Calculated properties

Formula, Symmetry, System, Functional, Remark, Result
C40 NbSi2, P6222, "Ta substituting for Nb, 16.7% Ta", DFT-r2SCAN, -, "near-Fermi-level density of states (DOS, window half-width ≈ 0.4 eV) 0.300 states/eV per atom"
L12 LuGa3, -, "neutral Ga self-interstitial (Ga_i), 32 atoms per supercell", PBEsol+D3(BJ), doubtful, "near-Fermi-level density of states (DOS, window half-width ≈ 0.4 eV) 0.323 states/eV per atom"
rhombohedral FeCo6, R-3, -, WC, -, "near-Fermi-level density of states (DOS, window half-width ≈ 0.4 eV) 1.152 states/eV per atom; DOS spin polarization near EF -45.72 %; largest local magnetic moment (spin contribution) 2.504 μB"
ZrTiC2, R-3m, "P substituting for C, 25% P", AM05, -, "near-Fermi-level density of states (DOS, window half-width ≈ 0.4 eV) 0.220 states/eV per atom"
rhombohedral PbSiGe2, R3m, "substitutional Sn on the Pb site (SnPb), 1 in every 7 substituted", DFT-PBEsol, -, "near-Fermi-level density of states (DOS, window half-width ≈ 0.4 eV) 0.158 states/eV per atom"
LiTi3S6, P-3m1, -, AM05, -, "near-Fermi-level density of states (DOS, window half-width ≈ 0.4 eV) 0.348 states/eV per atom"
tetragonal ZnMn2Se4, I4_1/amd, "neutral Mn antisite on the Zn site (MnZn), 28 atoms per supercell", MS2, -, "near-Fermi-level density of states (DOS, window half-width ≈ 0.4 eV) 0.362 states/eV per atom; DOS spin polarization near EF 95.08 %; total spin magnetic moment of the cell 36.99 μB; largest local magnetic moment (spin contribution) 4.164 μB"
tetragonal SrPd2Ge2, I4/mmm, "neutral Pd antisite on the Ge site (PdGe), 25 atoms per supercell", DFT-PBE, -, "near-Fermi-level density of states (DOS, window half-width ≈ 0.4 eV) 0.538 states/eV per atom"
orthorhombic ordered Ti0.4Zr0.6N, Immm, -, DFT-r2SCAN, -, "near-Fermi-level density of states (DOS, window half-width ≈ 0.4 eV) 0.358 states/eV per atom"
B2 BeCo, -, -, DFT-PBE, "doubtful: the average over energy may be far from the value at the Fermi level itself, and can even change the other way", "near-Fermi-level density of states (DOS, window half-width ≈ 0.4 eV) 0.921 states/eV per atom; DOS spin polarization near EF -38.42 %"
orthorhombic NiAl, Cmmm, "substitutional Mn on the Ni site (MnNi), 25% Mn-doped, under +1.6% (110) epitaxial strain", SCAN, -, "near-Fermi-level density of states (DOS, window half-width ≈ 0.4 eV) 0.328 states/eV per atom"
cubic Co2SiO4, Fd-3m, "neutral missing Co atom (VCo), 28 atoms per supercell", DFT-r2SCAN, -, "near-Fermi-level density of states (DOS, window half-width ≈ 0.4 eV) 0.336 states/eV per atom; DOS spin polarization near EF -98.34 %; total spin magnetic moment of the cell 23 μB; largest local magnetic moment (spin contribution) 2.901 μB"
cubic Mg3Pt2Al, Fd-3m, "substitutional Cu on the Pt site (CuPt), 1 in every 8 substituted", DFT-PBEsol, -, "near-Fermi-level density of states (DOS, window half-width ≈ 0.4 eV) 0.365 states/eV per atom"
trigonal Ta2NbN3, P3, "substitutional Pb on the Nb site (PbNb) (3-fold site), 1 in every 6 substituted", DFT-PBEsol, -, "near-Fermi-level density of states (DOS, window half-width ≈ 0.4 eV) 0.153 states/eV per atom"
alpha-ThSi2-type LaSi2, -, "neutral Si self-interstitial (Si_i), 30 atoms per supercell", DFT-PBE, -, "near-Fermi-level density of states (DOS, window half-width ≈ 0.4 eV) 0.429 states/eV per atom"
orthorhombic Sc2ZrAs2Se2, Pmmm, "substitutional S on the Se site (SSe) (next to 2 Sc and 2 Zr), 1 in every 8 substituted", DFT-PBE, -, "near-Fermi-level density of states (DOS, window half-width ≈ 0.4 eV) 0.387 states/eV per atom"
orthorhombic Mg3Zr3Tl2, Amm2, -, DFT (LDA), -, "near-Fermi-level density of states (DOS, window half-width ≈ 0.4 eV) 0.720 states/eV per atom"
TaNbC2, P-6m2, "W substituting for Nb, 1 in 9", r²SCAN+SOC, -, "near-Fermi-level density of states (DOS, window half-width ≈ 0.4 eV) 0.660 states/eV per atom"
hexagonal LiHg3, P6_3/mmc, with +1.2% equibiaxial strain applied parallel to (0001), PBE+D3, -, "near-Fermi-level density of states (DOS, window half-width ≈ 0.4 eV) 0.281 states/eV per atom"
orthorhombic HfZr2CN2, Cmcm, -, DFT-PBE, doubtful, "near-Fermi-level density of states (DOS, window half-width ≈ 0.4 eV) 0.247 states/eV per atom"
trigonal MoVS3Te, P3m1, -, revTPSS, -, "near-Fermi-level density of states (DOS, window half-width ≈ 0.4 eV) 0.395 states/eV per atom; DOS spin polarization near EF -29.79 %; largest local magnetic moment (spin contribution) 0.684 μB"
monoclinic PdNi3Si4, Pm, "substitutional Zn on the Ni site (ZnNi) (site 3 of 3), dopant: Zn, 16.7%", DFT-r2SCAN, -, "near-Fermi-level density of states (DOS, window half-width ≈ 0.4 eV) 0.319 states/eV per atom"
monoclinic Zr5Al2C3, C2/m, "substitutional N on the C site (NC) (site 1 of 2), 1 in every 9 substituted", RPBE, -, "near-Fermi-level density of states (DOS, window half-width ≈ 0.4 eV) 0.328 states/eV per atom"
orthorhombic Ir7Pt, Cmmm, "neutral missing Pt atom (VPt), 32 atoms per supercell", DFT-r2SCAN, -, "near-Fermi-level density of states (DOS, window half-width ≈ 0.4 eV) 0.978 states/eV per atom"
hexagonal TiMoS4, P-6m2, "substitutional Sc on the Ti site (ScTi), 1 in every 4 substituted", revTPSS, -, "near-Fermi-level density of states (DOS, window half-width ≈ 0.4 eV) 0.168 states/eV per atom"
Mg, Fm-3m, "neutral Mg interstitial, 27-atom cell", DFT-PBEsol, -, "near-Fermi-level density of states (DOS, window half-width ≈ 0.4 eV) 0.418 states/eV per atom"
orthorhombic Hf2AlTiC4, Pmmm, -, MS2, -, "near-Fermi-level density of states (DOS, window half-width ≈ 0.4 eV) 0.275 states/eV per atom"
YSc3B8, P6/mmm, -, DFT-r2SCAN, -, "near-Fermi-level density of states (DOS, window half-width ≈ 0.4 eV) 0.276 states/eV per atom; YB2–ScB2 mixing energy (P6/mmm endmembers as reference) 23.57 meV per atom"
rhombohedral Hf3ZrNi7Ge6, R-3m, -, DFT-PBEsol, -, "near-Fermi-level density of states (DOS, window half-width ≈ 0.4 eV) 0.743 states/eV per atom"
tetragonal HfZr3Au6In6, I-42m, -, DFT-r2SCAN, -, "near-Fermi-level density of states (DOS, window half-width ≈ 0.4 eV) 0.590 states/eV per atom; Zr2Au3In3–Hf2Au3In3 mixing energy (P-4m2 endmembers as reference) 5.888 meV per atom"
orthorhombic PtGe2, Pnnm, with +1% equibiaxial strain applied parallel to (100), PW91, -, "near-Fermi-level density of states (DOS, window half-width ≈ 0.4 eV) 0.402 states/eV per atom"
C15 ZrMo2, Fd-3m, -, WC, -, "near-Fermi-level density of states (DOS, window half-width ≈ 0.4 eV) 0.651 states/eV per atom"